1. AlB2-type NbB2 (P6/mmm): r²SCAN+rVV10 calculated density 6.88 g cm⁻³, E_compound − E_competing phases -72 meV atom⁻¹, cohesive energy (E_coh) 7.20 eV atom⁻¹, D(EF) 0.33 per eV per atom; vs experiment: density = 6.97 g/cm³ (hexagonal), cohesive energy = 7.05 eV per atom (hexagonal, atomization energy from thermochemical data at 298 K)
2. YMg2Ga2 (P4/mmm): DFT-r2SCAN calculated density 4.32 g cm⁻³, E_compound − E_competing phases 46 meV atom⁻¹, cohesive energy (E_coh) 3.06 eV atom⁻¹, D(EF) 0.39 per eV per atom
3. Zn16SbS15 (I-43m), without spin polarization: DFT-r2SCAN calculated density 4.27 g cm⁻³, cohesive energy (E_coh) 3.07 eV atom⁻¹, D(EF) 0.342 per eV per atom
4. Ca15CuS16 (I4/mmm): DFT-r2SCAN calculated density 2.69 g cm⁻³, E_compound − E_competing phases 54 meV atom⁻¹, cohesive energy (E_coh) 4.85 eV atom⁻¹
5. SrGaGeH (P3m1): r²SCAN+rVV10 calculated density 5.08 g cm⁻³, E_compound − E_competing phases -51 meV atom⁻¹, cohesive energy (E_coh) 3.45 eV atom⁻¹
6. Pa3Al (I4/mmm): r²SCAN+rVV10 calculated density 13.33 g cm⁻³, E_compound − E_competing phases 35 meV atom⁻¹, cohesive energy (E_coh) 6.20 eV atom⁻¹, D(EF) 1.56 per eV per atom